Computed values

| formula | symmetry | theory | largest sphere-integrated spin magnetic moment [Bohr magnetons] |
|---|---|---|---|
| Ca4Ru6O19 | I23 | r²SCAN | 1.34 |